DFT (PBEsol) gives a (100)-oriented Al₄CoRu₃ surface (space group I4/mmm, tetragonal) (film 10.4 angstroms in thickness) a work function of 4.84 eV.

DFT (PBEsol) gives a (010)-oriented AuAgS₂ surface (space group C2/m, monoclinic) (film 5.4 angstroms in thickness) a work function of 5.20 eV.